Computed values

Ti2AlN (P63/mmc), interstitial H, most stable site, H taken from H2 gas by RPBE on rescaled r2SCAN geometries (remark: not checked against measurements) -> dissolution energy neglecting zero-point vibrations 0.23 eV, E_sol incl. r2SCAN ZPE 0.30 eV
entrance complex for the TaCl₄ + CH₃Cl abstraction channel of the gas-phase TaCl₅ + CH₃ reaction, doublet by PW6B95-D3(BJ)//ωB97X-D3(BJ) (remark: not checked against measurements; strong spin-orbit coupling is left out) -> enthalpy minus the summed enthalpies of the isolated reactants, all at 298 K -25.9 kJ/mol
reaction Ta((CH3)3CN)(N(CH3)2)2(NH3)* → Ta((CH3)3CN)(HN(CH3)2)(N(CH3)2)(NH2)* on N-terminated ε-TaN(10-11) by rev-vdW-DF2 (remark: this method missed its lab check) -> activation energy from the adsorbed reactant 0.79 eV
SiMe3Cl adsorbed on fluorinated wurtzite ZnO(10-10), with 11.9 F per nm², coverage 0.75 per nm², intact by RPBE-D3//r2SCAN+rVV10 (remark: not checked against measurements; the surface is metastable, as it has a lower form; at best metastable, as a reacted form is lower in r2SCAN+rVV10; a bond of the surface opens) -> adsorption energy (negative if bound) -0.66 eV